Calculated properties

Compound; Case; Method; Remark; Result
HfSe2 monolayer supported on a polar α-In2Se3-like Al2Se3 monolayer; 1×1/1×1 stack, matching strain applied to the polar layer, its 6-fold side facing HfSe2 and its polarization P pointing away; r²SCAN+rVV10; not checked against measurements; "valence band maximum relative to the vacuum above (at Γ) -5.916 eV; share of the valence band maximum on layer 1 from the bottom 0.00 %; share of the valence band maximum on layer 2 from the bottom 100 %; conduction band minimum relative to the vacuum above (at M) -5.015 eV; share of the conduction band minimum on layer 1 from the bottom 12 %; share of the conduction band minimum on layer 2 from the bottom 88 %"
5-layer stack of H-MoTe2 in AbA CaC AbA BcB CaC stacking; stacking notation starts at the bottom, capitals mark anions; HSE06 on r²SCAN+rVV10 geometries; not checked against measurements; "valence band maximum relative to the vacuum above (at K) -5.208 eV; share of the valence band maximum on layer 1 from the bottom 0.00 %; share of the valence band maximum on layer 2 from the bottom 0.00 %; share of the valence band maximum on layer 3 from the bottom 0.00 %; share of the valence band maximum on layer 4 from the bottom 1 %; share of the valence band maximum on layer 5 from the bottom 99 %"
bilayer of α-In2Se3-type In2Te3 (fourfold side down) in AbBcA CbBaC stacking; stacking notation starts at the bottom, capitals mark anions; HSE06 on r²SCAN+rVV10 geometries; "not checked against measurements; a layer's own planes slip at some shifts, so it may keep its form only by symmetry"; "valence band maximum relative to the vacuum above (at 0.29 of the way from Γ to M) -5.970 eV; share of the valence band maximum on layer 1 from the bottom 0.00 %; share of the valence band maximum on layer 2 from the bottom 100 %; conduction band minimum relative to the vacuum above (at Γ) -5.658 eV; share of the conduction band minimum on layer 1 from the bottom 91 %; share of the conduction band minimum on layer 2 from the bottom 9 %"
AbbA CbA ZrSSe/GaSe bilayer, ZrSSe on top with its S plane facing GaSe, then Zr, then Se; stacking sequence read from the bottom up, capital letters denote anions, lattice-matched by strain; optB86b-vdW; not checked against measurements; "valence band maximum relative to the vacuum above -5.981 eV; conduction band minimum relative to the vacuum above -5.338 eV"
a bilayer of ZrSSe (S-Zr-Se from the bottom) on SnSe2 in AbC AcB stacking; sites lettered from the bottom, anions in capitals, strained to a common lattice; rev-vdW-DF2 with spin-orbit coupling; not checked against measurements; "valence band maximum relative to the vacuum above (at Γ) -5.976 eV; share of the valence band maximum on layer 1 from the bottom 80 %; share of the valence band maximum on layer 2 from the bottom 20 %; conduction band minimum relative to the vacuum above (at M) -5.483 eV; share of the conduction band minimum on layer 1 from the bottom 63 %; share of the conduction band minimum on layer 2 from the bottom 37 %"
an NbOI2-type monolayer of NbOF2; relaxed from a polar start; r²SCAN+rVV10; "not checked against measurements; another form is lower than the polar one"; "valence band maximum relative to the vacuum above (at X) -6.349 eV; conduction band minimum relative to the vacuum above (at Y) -5.810 eV"
an antiparallel bilayer of GaSe-type InTe in AbbA BaaB stacking; sites lettered from the bottom, anions in capitals; LDA; not checked against measurements; "valence band maximum relative to the vacuum above -5.207 eV; conduction band minimum relative to the vacuum above -4.288 eV"
Janus monolayer of SnS-type Ge2SSe with the GeS half above and the GeSe half below; geometry optimization started from a polar phase; PBEsol; not checked against measurements; "valence band maximum relative to the vacuum above -4.425 eV; conduction band minimum relative to the vacuum above -3.400 eV"
a bilayer of α-In2Se3-type Al2Se3 (fourfold side down) in AbBcA BaAcB stacking; sites lettered from the bottom, anions in capitals; rev-vdW-DF2 with spin-orbit coupling; "not checked against measurements; rough, as the gap is nearly or fully closed"; "valence band maximum relative to the vacuum above (at Γ) -6.570 eV; share of the valence band maximum on layer 1 from the bottom 0.00 %; share of the valence band maximum on layer 2 from the bottom 100 %; conduction band minimum relative to the vacuum above (at M) -6.508 eV; share of the conduction band minimum on layer 1 from the bottom 98 %; share of the conduction band minimum on layer 2 from the bottom 2 %"
bilayer of GaSe-type GaInSe2 (Se-In-Ga-Se from the bottom) on SnSe2 in AbC AccA stacking; stacking sequence read from the bottom up, capital letters denote anions, lattice-matched by strain; rev-vdW-DF2 with spin-orbit coupling; not checked against measurements; "valence band maximum relative to the vacuum above (at 0.25 of the way from Γ to K) -5.769 eV; share of the valence band maximum on layer 1 from the bottom 31 %; share of the valence band maximum on layer 2 from the bottom 69 %; conduction band minimum relative to the vacuum above (at M) -5.171 eV; share of the conduction band minimum on layer 1 from the bottom 95 %; share of the conduction band minimum on layer 2 from the bottom 5 %"
stack of two α-In2Se3-type In2S3 quintuple layers in the AbBcA BaCcB configuration with their tetrahedrally coordinated sides at the outer surfaces; -4% in-plane biaxial strain, sites labeled bottom to top, uppercase for anions and lowercase for cations; rev-vdW-DF2 with spin-orbit coupling; "not checked against measurements; a layer's own planes slip at some shifts, so it may keep its form only by symmetry"; "valence band maximum relative to the vacuum above (at Γ) -5.388 eV; share of the valence band maximum on layer 1 from the bottom 54 %; share of the valence band maximum on layer 2 from the bottom 46 %; conduction band minimum relative to the vacuum above (at Γ) -4.454 eV; share of the conduction band minimum on layer 1 from the bottom 49 %; share of the conduction band minimum on layer 2 from the bottom 51 %"
6-layer WS2 in AbA BcB CaC BcB CaC BcB stacking; stacking notation starts at the bottom, capitals mark anions; r²SCAN+rVV10; not checked against measurements; "valence band maximum relative to the vacuum above (at Γ) -5.278 eV; share of the valence band maximum on layer 1 from the bottom 2 %; share of the valence band maximum on layer 2 from the bottom 14 %; share of the valence band maximum on layer 3 from the bottom 31 %; share of the valence band maximum on layer 4 from the bottom 30 %; share of the valence band maximum on layer 5 from the bottom 20 %"